Computed values

WSeTe (P63mc), sheet, 3 layers by HSE06@PBE (remark: doubtful: the step to a band edge, which was taken from another method's bands, may not hold here) -> VBM depth below vacuum 5.47 eV
ordered Ga₀.₅Al₀.₅Sb₀.₂₅As₀.₇₅ (112̄0) (R3m, #160), 6.2 Å thick by PBE -> VBM depth below vacuum 5.06 eV
B4 N3 P1 (010) (Cm, #8), 6.8 Å thick by HSE06@PBE -> VBM depth below vacuum 6.22 eV
Al3 Ga2 N6 Sc1 (010) (C2/m, #12), 8.9 Å thick by RPBE -> VBM depth below vacuum 4.74 eV
Ge1 Si5 (112̄0) (P3m1, #156), d_slab = 3.9 Å, hydrogen termination by PBE0@PBE -> VBM depth below vacuum 5.86 eV
Al2 As2 In1 P1 (100) (Imm2, #44), 6.1 Å thick by PBE -> VBM depth below vacuum 5.28 eV
2H-GaCuO2 (P63/mmc), (10-10) surface, 5.2 Å film by r2SCAN+D3(BJ)-ATM -> VBM depth below vacuum 5.01 eV
Cl2 N2 Sn1 Zr1 (C2/m, #12), nanosheet, 2 layers thick by HSE06@PBE -> VBM depth below vacuum 7.84 eV